Computed values

Calculations on Y₃In₂AlGa₂N₈ (Cm) with PBE (remark: doubtful: it includes the strain energy of another functional's geometry) yield an energy of mixing from Y3In2Al3N8 and Y3In2Ga3N8 in the Cm structure of -1.899 meV/atom.